Simulation summary

tetragonal MgLa2 (#139) was studied in HSE06, where its density of states within about 0.4 eV of the Fermi energy equals 0.990 states/eV per atom. Within PBEsol, La2Pt2In (P4/mbm) is found to have a density of states within about 0.4 eV of the Fermi energy of 0.621 states/eV per atom. orthorhombic TiNb12Al3 (#47) was studied in HISS, where its density of states within about 0.4 eV of the Fermi energy equals 0.859 states/eV per atom. A substitutional Li atom (Li_Al) in hcp Al (Li doping level: 4.17%) was studied in WC, where its density of states within about 0.4 eV of the Fermi energy equals 0.420 states/eV per atom. Within r²SCAN, tetragonal La2Ir3AgGa4 (#115) is found to have a density of states within about 0.4 eV of the Fermi energy of 0.664 states/eV per atom. Within PBEsol, Mg substituting for Ag (Mg_Ag) in hexagonal SrAg3Al2 (#191) (substitution level 1/18) is found to have a density of states within about 0.4 eV of the Fermi energy of 0.447 states/eV per atom. tetragonal Au8Sn (#139) was studied in r²SCAN, where its density of states within about 0.4 eV of the Fermi energy equals 0.304 states/eV per atom. Within LDA, Hf substituting for Ti (Hf_Ti) in trigonal ZrTiSe3Te (#156) (substitution level 1/4) (remark: doubtful) is found to have a density of states within about 0.4 eV of the Fermi energy of 0.305 states/eV per atom.